Computed values

| Compound | Space group | Case | Functional | Mean screening shift of Pt 4f7/2 [eV] |
|---|---|---|---|---|
| L12 PtAu3 | Pm-3m, No. 221 | element: Pt | DFT-r2SCAN | 0.48 |
| Cs3Pt | Pnma, No. 62 | element: Pt | DFT-r2SCAN | 1.07 |